SevenNet-l3i5 (machine-learned potential) run on hexagonal BaPtTe (space group P6_3/mmc), (11-20) surface, film thickness 4.6 Å finished: surface energy σ = 0.30 J m⁻²